Relaxed structures from a DFT study of a Ga dangling bond (backed by three N) near the interface of SiO2 on the polar faces of GaN

They can include metastable forms and reference structures, such as a clean host or a free molecule. Learned potentials proposed many of the starting structures, and made any amorphous part.

A reaction's end (Ga79H8N76O73Si33, net moment 1 μB), relaxed in r2SCAN:
269
Lattice="11.4786 0 0 -0.4415 11.4701 0 0.483 -0.349 25.1699" pbc="T T T"
N 2.301 8.851 0.443
N 8.46 7.2 0.519
N 4.591 11.115 0.607
N 9.379 4.184 0.706
N 3.221 5.736 0.722
N 0.116 6.483 0.721
N 5.411 8.012 0.691
N 1.889 0.468 0.849
N 6.248 4.883 0.751
N 10.708 9.565 0.831
N 10.311 1.189 0.909
N 7.194 1.927 0.901
N 1.007 3.472 0.852
N 7.719 10.355 0.85
N 4.107 2.725 0.968
Ga 4.072 9.349 1.223
Ga 8.013 5.433 1.276
Ga 1.878 7.065 1.271
Ga 10.252 7.737 1.261
Ga 7.198 8.548 1.331
Ga 1.027 10.095 1.321
Ga 6.756 0.114 1.39
Ga 3.717 0.886 1.356
Ga 8.974 2.432 1.441
Ga 2.76 3.998 1.441
Ga 11.12 4.742 1.367
Ga 4.996 6.204 1.377
Ga 0.561 1.707 1.502
Ga 5.877 3.188 1.529
Ga 9.452 10.891 1.5
N 10.246 7.776 3.25
N 4.087 9.318 3.223
N 6.747 0.121 3.349
N 3.675 0.891 3.334
N 11.142 4.725 3.325
N 8.054 5.496 3.264
N 4.982 6.256 3.318
N 1.893 7.047 3.254
N 7.185 8.536 3.284
N 1.017 10.072 3.284
N 0.578 1.679 3.422
N 8.947 2.438 3.393
N 5.863 3.192 3.442
N 2.762 3.979 3.373
N 9.412 10.846 3.422
Ga 0.115 6.524 3.91
Ga 8.502 7.261 3.943
Ga 5.409 8.05 3.927
Ga 2.344 8.817 3.934
Ga 1.907 0.379 3.968
Ga 10.283 1.171 4.028
Ga 7.186 1.9 4.014
Ga 4.078 2.68 4.006
Ga 0.995 3.475 4.001
Ga 9.37 4.24 3.969
Ga 6.31 4.997 3.987
Ga 3.211 5.772 3.954
Ga 10.738 9.541 3.951
Ga 7.63 10.315 3.976
Ga 4.539 11.08 3.964
N 1.89 0.38 5.921
N 0.992 3.46 5.933
N 9.366 4.242 5.919
N 6.298 5 5.935
N 3.224 5.761 5.901
N 0.122 6.52 5.883
N 8.499 7.274 5.907
N 5.421 8.046 5.899
N 2.346 8.825 5.897
N 10.742 9.554 5.904
N 7.628 10.319 5.932
N 4.54 11.087 5.927
N 10.28 1.161 5.973
N 7.169 1.911 5.95
N 4.072 2.691 5.956
Ga 8.933 2.449 6.543
Ga 11.143 4.729 6.535
Ga 1.902 7.036 6.511
Ga 10.265 7.788 6.541
Ga 9.407 10.817 6.548
Ga 6.749 0.125 6.576
Ga 3.647 0.889 6.561
Ga 0.589 1.669 6.569
Ga 5.852 3.212 6.561
Ga 2.746 3.992 6.561
Ga 8.049 5.506 6.597
Ga 4.978 6.271 6.58
Ga 7.181 8.543 6.578
Ga 4.109 9.308 6.576
Ga 1.011 10.079 6.575
N 1.924 7.041 8.444
N 6.757 0.131 8.533
N 3.64 0.894 8.511
N 0.6 1.663 8.525
N 8.915 2.448 8.47
N 5.839 3.22 8.507
N 2.714 4.005 8.503
N 11.137 4.711 8.48
N 4.983 6.269 8.547
N 10.257 7.792 8.497
N 7.188 8.549 8.546
N 4.126 9.309 8.547
N 1.012 10.088 8.55
N 9.425 10.807 8.497
N 8.029 5.502 8.562
Ga 10.261 1.168 9.021
Ga 0.154 6.515 9.005
Ga 7.159 1.94 9.139
Ga 4.044 2.72 9.071
Ga 9.369 4.212 9.136
Ga 2.335 8.797 9.142
Ga 4.538 11.122 9.139
Ga 1.904 0.393 9.23
Ga 0.971 3.453 9.187
Ga 6.258 4.975 9.241
Ga 3.209 5.765 9.186
Ga 8.504 7.277 9.202
Ga 5.45 8.024 9.225
Ga 10.741 9.544 9.2
Ga 7.666 10.334 9.175
N 10.224 1.18 10.9
N 0.211 6.512 10.882
N 3.979 2.752 10.954
N 7.12 1.949 11.089
N 9.355 4.197 11.074
N 3.224 5.755 11.122
N 2.373 8.813 11.089
N 7.731 10.358 11.121
N 4.529 11.145 11.12
N 0.894 3.424 11.207
N 6.215 4.944 11.247
N 8.504 7.262 11.188
N 10.782 9.492 11.232
N 1.921 0.409 11.279
N 5.475 8.045 11.254
Ga 4.121 9.342 11.534
Ga 11.102 4.828 11.618
Ga 10.342 7.613 11.642
Ga 6.792 0.153 11.71
Ga 0.429 1.569 11.694
Ga 8.914 2.409 11.68
Ga 5.712 3.11 11.73
Ga 9.524 10.902 11.685
Ga 3.741 1.04 11.758
Ga 2.708 3.985 11.803
Ga 8.012 5.437 11.764
Ga 1.895 7.013 11.791
Ga 7.264 8.615 11.904
Ga 1.086 10.041 11.915
Ga 4.921 6.25 11.97
O 10.667 5.987 13.105
O 10.924 0.288 13.195
O 4.868 2.03 13.205
H 2.7 3.906 13.326
O 6.644 -0.167 13.449
O 8.937 1.989 13.446
O 8.179 5.268 13.552
O 1.447 9.808 13.648
O 7.419 8.937 13.695
O 4.87 6.235 13.8
Si 9.807 0.909 14.268
Si 9.588 5.535 14.253
H 0.911 7.149 14.318
Si 7.05 10.349 14.425
Si 4.942 2.37 14.82
O 3.324 8.055 14.847
O 8.47 11.122 14.79
O 6.074 3.553 14.913
O 3.48 10.505 14.938
O 10.099 4.23 15.03
Si 2.247 9.315 14.976
Si 4 6.621 15.108
N 0.839 7.793 15.104
H 11.362 8.138 15.118
O 3.505 2.914 15.328
O 2.804 5.494 15.308
O 9.584 6.81 15.265
O 10.595 1.658 15.469
O 5.345 1.111 15.723
O 0.97 3.519 15.687
O 6.062 10.196 15.708
Si 2.492 4.021 15.923
H 0.953 7.226 15.94
Si 4.643 10.979 15.943
Si 10.892 3.176 15.959
O 7.384 5.767 16.055
Si 6.789 4.236 16.198
O 1.647 9.759 16.444
O 4.822 6.703 16.544
Si 8.508 6.896 16.463
O 7.923 3.225 16.738
O 8.202 8.477 16.708
O 10.528 9.819 16.834
O 5.644 4.371 17.344
O 10.373 3.295 17.507
O 2.635 4.125 17.507
Si 9.052 9.623 17.506
O 4.206 10.751 17.491
Si 0.52 9.65 17.562
O 8.117 10.93 17.69
Si 5.297 5.873 17.875
O 9.145 6.412 17.871
Si 8.841 3.145 18.08
O 0.579 8.183 18.3
O 0.796 10.841 18.628
O 6.633 6.378 18.695
O 8.592 1.765 18.86
Si 2.755 4.855 18.924
O 4.087 5.789 18.938
Si 4.854 -0.197 19.002
Si 7.993 0.271 18.994
O 9.464 9.22 19.03
O 6.401 0.26 19.125
O 8.384 4.313 19.119
Si 8.165 5.92 19.075
O 1.472 5.808 19.191
O 3.956 1.136 19.269
Si 1.013 7.306 19.603
O 2.885 3.637 19.955
O 4.014 10.05 20.022
Si 1.153 -0.125 20.168
Si 3.129 2.085 20.302
O 2.287 8.033 20.272
O 8.111 11.022 20.344
O 1.645 1.401 20.383
Si 9.43 10.101 20.402
O 8.625 6.59 20.46
O 11.244 7.141 20.647
O 10.66 11.128 20.629
Si 2.875 9.374 20.965
O 1.664 10.439 21.099
Si 9.783 7.347 21.306
O 9.461 8.923 21.493
O 4.008 2.198 21.652
O 5.357 0.027 22.338
O 3.261 8.933 22.489
Si 4.849 1.47 22.805
O 9.676 6.737 22.831
O 5.748 8.948 23.407
O 4.923 4.455 23.515
O 11.072 4.576 23.547
O 1.13 7.641 23.509
O 6.063 2.227 23.58
O 9.778 2.219 23.622
O 8.371 4.411 23.637
O 2.332 5.036 23.562
O 1.119 1.182 23.73
O 6.982 6.55 23.658
O 7.794 -0.259 23.805
O 4.285 6.899 23.802
O 8.331 8.62 23.843
Si 2.294 8.697 23.79
O 9.917 10.639 23.831
Ga 5.606 10.687 23.783
O 3.697 1.037 23.937
Ga 0.766 5.892 23.931
Si 8.538 7.034 23.946
O 1.641 10.194 23.885
Ga 6.611 3.997 23.971
Ga 10.855 0.882 24.103
Si 9.797 3.759 24.051
Si 3.781 5.374 24.094
Si 5.744 7.549 24.09
Si 8.45 10.157 24.249
Si 2.315 0.277 24.257
H 7.646 1.546 25.044
H 1.499 3.071 24.998
H 11.134 9.337 24.985
H 4.669 2.401 25.123

A reaction's end (Ga79H8N76O73Si33, net moment 1 μB), relaxed in r2SCAN:
269
Lattice="11.4786 0 0 -0.4415 11.4701 0 0.483 -0.349 25.1699" pbc="T T T"
N 2.272 8.875 0.444
N 8.434 7.233 0.514
N 4.567 11.134 0.602
N 9.35 4.21 0.701
N 6.221 4.909 0.747
N 3.194 5.761 0.719
N 0.088 6.507 0.716
N 5.385 8.035 0.689
N 10.682 9.59 0.828
N 7.695 10.374 0.832
N 1.858 0.487 0.854
N 10.286 1.215 0.908
N 7.166 1.95 0.895
N 0.98 3.498 0.851
N 4.077 2.753 0.968
Ga 4.045 9.371 1.223
Ga 3.692 0.91 1.346
Ga 7.985 5.462 1.271
Ga 1.849 7.087 1.27
Ga 10.226 7.763 1.258
Ga 7.17 8.573 1.33
Ga 0.998 10.117 1.33
Ga 6.732 0.136 1.38
Ga 8.945 2.458 1.435
Ga 2.732 4.026 1.445
Ga 11.091 4.767 1.365
Ga 4.967 6.229 1.378
Ga 0.535 1.734 1.502
Ga 5.849 3.213 1.525
Ga 9.424 10.914 1.491
N 10.216 7.804 3.245
N 4.055 9.344 3.224
N 6.716 0.148 3.339
N 3.648 0.92 3.328
N 11.111 4.754 3.321
N 8.022 5.526 3.259
N 4.948 6.285 3.318
N 1.862 7.074 3.251
N 7.153 8.565 3.28
N 0.989 10.097 3.288
N 0.551 1.71 3.42
N 8.915 2.468 3.385
N 5.833 3.221 3.438
N 2.732 4.01 3.377
N 9.381 10.873 3.413
Ga 0.084 6.553 3.909
Ga 8.472 7.292 3.939
Ga 5.377 8.078 3.929
Ga 2.313 8.838 3.939
Ga 10.705 9.569 3.949
Ga 1.882 0.408 3.961
Ga 10.252 1.2 4.015
Ga 7.153 1.928 4.006
Ga 4.05 2.708 4.004
Ga 0.963 3.507 4.003
Ga 9.339 4.271 3.963
Ga 6.278 5.027 3.984
Ga 3.177 5.804 3.96
Ga 7.598 10.345 3.969
Ga 4.509 11.107 3.961
N 1.865 0.412 5.911
N 7.132 1.943 5.941
N 0.959 3.495 5.934
N 9.333 4.277 5.912
N 6.26 5.033 5.931
N 3.183 5.8 5.911
N 0.086 6.554 5.88
N 8.466 7.311 5.899
N 5.384 8.077 5.903
N 2.312 8.844 5.904
N 10.709 9.587 5.9
N 7.591 10.353 5.921
N 4.506 11.115 5.927
N 10.247 1.194 5.955
N 4.043 2.723 5.955
Ga 8.899 2.48 6.525
Ga 11.108 4.769 6.539
Ga 1.85 7.061 6.54
Ga 10.231 7.819 6.545
Ga 9.37 10.853 6.533
Ga 6.715 0.158 6.572
Ga 3.617 0.923 6.559
Ga 0.556 1.696 6.551
Ga 5.823 3.246 6.562
Ga 2.717 4.024 6.557
Ga 8.013 5.543 6.587
Ga 4.941 6.301 6.584
Ga 7.147 8.578 6.571
Ga 4.072 9.338 6.58
Ga 0.983 10.112 6.56
N 8.876 2.478 8.447
N 6.72 0.17 8.532
N 3.613 0.935 8.515
N 0.568 1.684 8.501
N 5.813 3.259 8.512
N 2.693 4.041 8.498
N 11.1 4.751 8.481
N 7.989 5.546 8.543
N 1.85 7.062 8.487
N 10.216 7.836 8.495
N 7.147 8.591 8.534
N 0.992 10.127 8.527
N 9.381 10.851 8.475
N 4.938 6.3 8.556
N 4.079 9.341 8.563
Ga 10.225 1.208 9.003
Ga 7.133 1.978 9.143
Ga 4.021 2.761 9.073
Ga 9.322 4.244 9.104
Ga 0.063 6.552 9.088
Ga 2.282 8.828 9.141
Ga 4.508 11.159 9.138
Ga 1.873 0.425 9.216
Ga 0.944 3.476 9.151
Ga 6.235 5.018 9.247
Ga 3.166 5.798 9.196
Ga 8.466 7.32 9.207
Ga 5.418 8.056 9.218
Ga 10.712 9.599 9.171
Ga 7.632 10.371 9.165
N 10.189 1.243 10.881
N 3.966 2.804 10.963
N 9.292 4.222 11.019
N 0.055 6.546 10.988
N 7.095 1.986 11.098
N 0.892 3.423 11.125
N 2.304 8.822 11.11
N 10.78 9.626 11.142
N 7.696 10.402 11.116
N 4.499 11.174 11.135
N 3.16 5.806 11.151
N 8.428 7.314 11.162
N 5.422 8.082 11.244
N 1.919 0.443 11.282
N 6.19 4.994 11.267
Ga 4.067 9.366 11.493
Ga 11.049 4.763 11.58
Ga 9.501 10.965 11.635
Ga 6.766 0.191 11.717
Ga 3.723 1.089 11.742
Ga 0.408 1.601 11.67
Ga 8.889 2.457 11.687
Ga 5.7 3.16 11.74
Ga 1.786 7.032 11.687
Ga 2.656 4.005 11.789
Ga 8.014 5.495 11.761
Ga 10.231 7.819 11.827
Ga 7.22 8.654 11.894
Ga 1.044 10.103 11.921
Ga 4.891 6.295 11.966
O 11.002 0.329 13.145
O 4.867 2.093 13.226
H 2.61 3.979 13.319
O 10.966 5.048 13.376
O 6.685 -0.023 13.482
O 9.049 2.05 13.458
O 8.298 5.206 13.518
H 0.455 6.27 13.577
N 1.254 6.934 13.562
O 7.302 9.002 13.685
O 1.554 9.754 13.663
O 4.846 6.33 13.808
H 0.938 7.847 13.881
Si 9.905 0.936 14.248
H 1.897 6.548 14.248
Si 9.679 5.238 14.322
Si 7.085 10.438 14.408
O 8.549 11.139 14.726
Si 4.956 2.466 14.829
O 6.122 3.61 14.925
O 3.325 8.124 14.91
Si 2.485 9.525 14.956
O 3.592 10.704 14.968
O 9.775 6.633 15.202
Si 4.077 6.701 15.175
O 3.492 2.992 15.295
O 9.827 4.07 15.411
O 2.871 5.573 15.407
O 10.736 1.602 15.472
O 6.148 10.334 15.747
O 5.384 1.26 15.807
O 0.931 3.634 15.785
Si 2.49 4.073 15.962
Si 4.763 11.134 16.017
Si 10.898 3.097 16.099
O 7.511 5.71 16.06
Si 6.861 4.211 16.244
O 1.604 9.491 16.297
Si 8.698 6.807 16.4
O 4.933 6.799 16.569
O 8.353 8.395 16.606
O 7.866 3.119 16.879
O 10.581 9.837 16.876
O 5.672 4.42 17.334
O 2.723 4.097 17.533
Si 0.575 9.564 17.522
Si 9.1 9.551 17.487
O 4.22 10.795 17.501
O 10.405 3.068 17.659
O 8.168 10.865 17.71
Si 5.381 5.916 17.889
O 9.258 6.357 17.859
Si 8.847 3.053 18.18
O 0.6 8.158 18.347
O 1.016 10.787 18.506
O 6.73 6.384 18.696
Si 2.84 4.861 18.933
O 4.152 5.826 18.931
Si 4.889 -0.218 19.042
Si 8.038 0.176 19.038
O 8.572 1.693 18.988
O 9.44 9.079 19.008
Si 8.261 5.903 19.065
O 6.448 0.144 19.152
O 8.446 4.291 19.161
O 1.541 5.786 19.185
O 4.054 1.148 19.313
Si 1.06 7.263 19.626
Si 1.227 -0.151 20.032
O 2.971 3.65 19.97
O 4.021 10.02 20.026
O 1.681 1.387 20.263
Si 3.161 2.088 20.298
O 2.323 8 20.305
Si 9.498 10.014 20.344
O 8.155 10.901 20.371
O 10.708 11.086 20.38
O 8.699 6.582 20.456
O 11.317 7.039 20.685
Si 2.876 9.363 20.978
O 1.664 10.433 21.055
Si 9.857 7.306 21.323
O 9.634 8.902 21.488
O 3.947 2.19 21.699
O 5.344 0.041 22.332
O 3.245 8.966 22.515
Si 4.827 1.472 22.825
O 9.683 6.731 22.854
O 5.743 8.963 23.399
O 4.9 4.473 23.512
O 11.059 4.578 23.547
O 1.106 7.659 23.507
O 6.035 2.241 23.592
O 9.752 2.237 23.62
O 8.345 4.42 23.627
O 2.311 5.06 23.556
O 1.107 1.213 23.731
O 6.973 6.577 23.657
O 7.772 -0.235 23.797
O 4.271 6.917 23.797
Si 2.259 8.722 23.801
O 8.338 8.652 23.796
Ga 5.588 10.698 23.781
O 9.9 10.674 23.818
Ga 0.741 5.908 23.927
Si 8.527 7.067 23.941
O 1.593 10.214 23.882
O 3.69 1.017 23.962
Si 9.772 3.777 24.047
Ga 6.587 4.015 23.971
Ga 10.84 0.913 24.105
Si 3.76 5.395 24.091
Si 5.727 7.567 24.087
Si 8.434 10.184 24.23
Si 2.286 0.29 24.264
H 7.617 1.571 25.038
H 1.474 3.098 24.997
H 11.115 9.362 24.981
H 4.639 2.435 25.123

A reaction's end (Ga79H8N76O73Si33, net moment 1 μB), relaxed in r2SCAN:
269
Lattice="11.4786 0 0 -0.4415 11.4701 0 0.483 -0.349 25.1699" pbc="T T T"
N 2.288 8.882 0.433
N 8.449 7.241 0.508
N 4.584 11.142 0.594
N 9.366 4.218 0.693
N 6.236 4.917 0.739
N 3.209 5.768 0.713
N 0.103 6.515 0.71
N 5.4 8.043 0.682
N 1.876 0.496 0.844
N 0.997 3.507 0.843
N 10.699 9.599 0.818
N 7.711 10.382 0.825
N 10.302 1.224 0.899
N 7.182 1.959 0.886
N 4.095 2.761 0.959
Ga 4.06 9.379 1.214
Ga 3.71 0.919 1.339
Ga 8 5.469 1.263
Ga 1.865 7.095 1.261
Ga 10.242 7.772 1.25
Ga 7.185 8.582 1.322
Ga 1.016 10.125 1.319
Ga 6.749 0.146 1.372
Ga 8.962 2.467 1.427
Ga 2.748 4.034 1.438
Ga 11.107 4.775 1.357
Ga 4.983 6.236 1.37
Ga 0.551 1.742 1.493
Ga 5.866 3.222 1.518
Ga 9.441 10.923 1.483
N 1.88 7.084 3.243
N 10.234 7.815 3.237
N 4.073 9.354 3.215
N 6.734 0.16 3.331
N 3.667 0.931 3.32
N 11.129 4.764 3.313
N 8.04 5.536 3.251
N 4.966 6.294 3.311
N 7.17 8.575 3.272
N 1.007 10.108 3.277
N 0.568 1.721 3.411
N 8.933 2.479 3.377
N 5.852 3.232 3.43
N 2.75 4.02 3.37
N 9.399 10.885 3.405
Ga 0.102 6.563 3.9
Ga 8.489 7.302 3.93
Ga 5.395 8.087 3.92
Ga 2.331 8.849 3.929
Ga 10.724 9.58 3.938
Ga 1.899 0.42 3.951
Ga 10.27 1.212 4.007
Ga 7.172 1.939 4
Ga 4.069 2.72 3.997
Ga 0.981 3.518 3.995
Ga 9.358 4.282 3.957
Ga 6.297 5.038 3.978
Ga 3.195 5.815 3.953
Ga 7.616 10.355 3.96
Ga 4.527 11.118 3.951
N 1.884 0.427 5.9
N 10.267 1.21 5.948
N 7.154 1.956 5.935
N 4.064 2.736 5.948
N 0.978 3.51 5.927
N 9.354 4.291 5.907
N 6.282 5.046 5.926
N 3.203 5.812 5.904
N 0.106 6.566 5.87
N 8.485 7.321 5.891
N 5.403 8.088 5.894
N 2.331 8.856 5.894
N 10.728 9.601 5.888
N 7.61 10.365 5.911
N 4.526 11.128 5.918
Ga 3.637 0.936 6.549
Ga 0.576 1.711 6.543
Ga 8.92 2.496 6.523
Ga 2.736 4.037 6.55
Ga 11.129 4.784 6.535
Ga 1.87 7.074 6.531
Ga 10.251 7.833 6.531
Ga 1.003 10.126 6.548
Ga 9.389 10.867 6.522
Ga 6.736 0.171 6.563
Ga 5.845 3.259 6.557
Ga 8.035 5.554 6.585
Ga 4.962 6.312 6.577
Ga 7.167 8.59 6.562
Ga 4.091 9.35 6.569
N 8.9 2.499 8.446
N 6.742 0.184 8.522
N 3.635 0.95 8.503
N 0.589 1.703 8.495
N 5.838 3.274 8.508
N 2.713 4.054 8.49
N 11.124 4.772 8.479
N 8.016 5.557 8.543
N 1.87 7.076 8.479
N 10.237 7.853 8.476
N 7.165 8.603 8.524
N 1.014 10.144 8.512
N 9.4 10.87 8.461
N 4.961 6.309 8.551
N 4.099 9.354 8.551
Ga 10.247 1.224 8.994
Ga 7.156 1.99 9.136
Ga 4.044 2.775 9.062
Ga 0.964 3.496 9.149
Ga 9.353 4.261 9.117
Ga 0.081 6.574 9.081
Ga 2.302 8.843 9.129
Ga 4.529 11.173 9.125
Ga 1.896 0.44 9.203
Ga 6.262 5.031 9.246
Ga 3.186 5.81 9.187
Ga 8.491 7.337 9.194
Ga 5.436 8.068 9.206
Ga 10.732 9.617 9.151
Ga 7.652 10.384 9.155
N 10.214 1.259 10.873
N 3.993 2.819 10.95
N 9.339 4.24 11.04
N 0.06 6.591 10.981
N 7.121 1.996 11.093
N 0.915 3.449 11.125
N 3.171 5.819 11.142
N 8.467 7.338 11.138
N 2.323 8.837 11.099
N 10.794 9.641 11.101
N 7.717 10.414 11.105
N 4.519 11.186 11.115
N 5.438 8.089 11.232
N 1.938 0.459 11.27
N 6.227 5.011 11.275
Ga 4.088 9.38 11.481
Ga 11.095 4.808 11.618
Ga 9.524 10.977 11.618
Ga 6.787 0.2 11.711
Ga 3.746 1.101 11.73
Ga 0.433 1.621 11.652
Ga 8.916 2.468 11.686
Ga 5.726 3.171 11.728
Ga 1.798 7.051 11.671
Ga 2.683 4.015 11.784
Ga 8.059 5.524 11.763
Ga 10.252 7.856 11.796
Ga 7.24 8.658 11.869
Ga 1.047 10.114 11.899
Ga 4.905 6.303 11.958
O 10.996 0.311 13.137
O 4.884 2.072 13.201
H 2.66 3.956 13.311
H 10.278 8.001 13.327
O 9.031 2.014 13.449
O 11.133 5.179 13.402
O 6.668 -0.07 13.467
O 8.445 5.314 13.508
N 1.33 6.911 13.546
O 1.512 9.739 13.634
O 7.302 8.964 13.665
O 4.814 6.297 13.798
H 0.579 7.472 13.942
Si 9.89 0.9 14.24
H 1.655 6.197 14.2
Si 9.818 5.297 14.33
Si 7.075 10.394 14.391
O 8.534 11.101 14.71
Si 4.979 2.425 14.807
O 6.142 3.577 14.893
O 3.22 8.044 14.873
Si 2.432 9.478 14.921
O 3.586 10.618 14.941
Si 4.011 6.644 15.15
O 3.516 2.935 15.291
O 9.889 4.041 15.33
O 9.872 6.618 15.309
O 2.832 5.493 15.385
O 10.7 1.551 15.484
O 6.135 10.275 15.727
O 5.393 1.2 15.763
O 0.95 3.528 15.779
Si 2.495 3.994 15.96
O 7.527 5.704 16.031
Si 4.749 11.076 15.987
Si 10.898 3.051 16.082
Si 6.874 4.206 16.207
O 1.576 9.485 16.279
Si 8.711 6.787 16.42
O 4.873 6.762 16.545
O 8.343 8.371 16.6
O 7.884 3.121 16.843
O 10.559 9.831 16.865
O 5.674 4.404 17.288
O 2.726 4.04 17.53
Si 9.08 9.537 17.473
Si 0.554 9.555 17.507
O 4.203 10.77 17.477
O 10.393 3.071 17.64
O 8.141 10.845 17.691
Si 5.354 5.888 17.861
O 9.235 6.341 17.889
Si 8.836 3.044 18.162
O 0.585 8.147 18.331
O 0.996 10.776 18.494
O 6.698 6.361 18.679
Si 2.817 4.828 18.92
O 4.137 5.78 18.915
Si 4.866 -0.233 19.016
Si 8.015 0.162 19.017
O 8.555 1.677 18.955
O 9.421 9.068 18.995
O 6.426 0.132 19.132
O 1.521 5.765 19.147
Si 8.224 5.88 19.075
O 8.413 4.266 19.156
O 4.031 1.135 19.284
Si 1.042 7.241 19.601
Si 1.209 -0.177 20.025
O 2.927 3.629 19.973
O 3.993 10.01 20.004
O 1.677 1.352 20.278
Si 3.15 2.067 20.289
O 2.314 7.964 20.284
Si 9.477 10.003 20.328
O 8.134 10.891 20.351
O 10.686 11.076 20.368
O 8.663 6.559 20.467
O 11.294 7.02 20.657
Si 2.859 9.333 20.955
O 1.629 10.382 21.039
Si 9.839 7.292 21.307
O 9.615 8.888 21.47
O 3.967 2.182 21.672
O 5.353 0.039 22.326
O 3.247 8.946 22.489
Si 4.843 1.476 22.809
O 9.689 6.731 22.846
O 5.749 8.969 23.393
O 4.909 4.471 23.509
O 11.073 4.585 23.538
O 1.108 7.67 23.505
O 6.054 2.245 23.571
O 9.768 2.243 23.612
O 8.358 4.424 23.62
O 2.322 5.071 23.551
O 1.122 1.218 23.722
O 6.985 6.582 23.651
O 7.787 -0.229 23.788
O 4.287 6.92 23.79
Si 2.272 8.725 23.787
O 8.348 8.658 23.791
Ga 5.603 10.705 23.774
O 9.915 10.679 23.808
Ga 0.751 5.917 23.92
Si 8.539 7.073 23.936
O 1.625 10.225 23.867
O 3.705 1.038 23.951
Si 9.786 3.783 24.039
Ga 6.6 4.019 23.961
Ga 10.856 0.918 24.096
Si 3.772 5.4 24.085
Si 5.74 7.573 24.081
Si 8.449 10.19 24.223
Si 2.306 0.301 24.255
H 7.635 1.58 25.03
H 1.492 3.108 24.989
H 11.13 9.369 24.971
H 4.652 2.444 25.114
